{"compound": "Pt2NiGa", "space_group": "No. 123", "method": "MS-B86bl", "magnetization M [μB per atom]": 0.21}